DFT results

1. Mg6In8Ga (R-3, No. 148): PBEsol a-axis lattice constant 8.187 Å, lattice parameter c 18.23 Å